DFT results

S10 Sn3 Ti2 (space group No. 12) | r2SCAN | calculated Eg: 0.8 eV
Fe2 Mn1 Ni1 (space group No. 156) | SCAN | density of states within about 0.2 eV of the Fermi energy: 0.926 states/eV per atom | mean carrier speed at the Fermi energy: 2.747 10⁵ m/s | electron spin polarization in an energy window around EF: -54.70 % | largest local spin magnetic moment μ_spin: 3.040 μB
NaBiZr2O6 (space group P4mm) | PBE | lowest ω_opt(Γ) (< 0 if imaginary): -52.81 cm-1 | average high-frequency dielectric constant: 4.862 | directionally averaged long-wavelength refractive index: 2.205 | optical anisotropy Δn (ne − no): -0.025
ordered Ba0.75Sr0.25Zr0.5Hf0.5O3 (space group No. 107) | HSE06 | calculated direct gap Eg,dir: 4.931 eV